First-principles data

* FrKI₂ (R3̄m, no. 166), under biaxial strain of +3% in the (0001) plane: DFT-r2SCAN lowest optical phonon frequency at Γ (imaginary shown as negative) 45.17 1/cm, mean clamped-ion dielectric constant 2.702, directionally averaged long-wavelength refractive index 1.644, optical birefringence (extraordinary minus ordinary) 0.005
* La₂NiGa (R3m, no. 160): MACE-MPA-0 (machine-learned potential) (remark: doubtful: it relaxed to a cell whose proportions differ from the given one's by over 8%) lowest optical phonon frequency at Γ (imaginary shown as negative) 81.13 1/cm
* ordered K₀.₂₅Rb₀.₇₅SrBi (I4mm, no. 107), under biaxial strain of +1.2% in the (001) plane: DFT-r2SCAN lowest optical phonon frequency at Γ (imaginary shown as negative) 21.49 1/cm
* Pt₂AgAu₅ (I4/mmm, no. 139), [110] axis strained by -3%, remaining dimensions unchanged: PET-OMAD-S (machine-learned potential) lowest optical phonon frequency at Γ (imaginary shown as negative) 71.17 1/cm
* RuIr₇ (Fm3̄m, no. 225): DFT-PBEsol lowest optical phonon frequency at Γ (imaginary shown as negative) 110.4 1/cm
* ordered In₀.₅Ga₀.₅Sb (P4̄m2, no. 115): PET-OMat-S (machine-learned potential) lowest optical phonon frequency at Γ (imaginary shown as negative) 36.25 1/cm
* PtRhIn₂ (P4/mmm, no. 123): DFT-PBEsol lowest optical phonon frequency at Γ (imaginary shown as negative) 81.72 1/cm, basal-plane resistivity due to electron-phonon scattering at 300 K 11.14 μΩ-cm, c-axis electron-phonon resistivity at 300 K 5.896 μΩ-cm, e-ph coupling constant 0.290, electron mean free path at 300 K 17.67 nm
* D022 VNi3 (I4/mmm): PET-OMat-S (machine-learned potential) lowest optical phonon frequency at Γ (imaginary shown as negative) 202.8 1/cm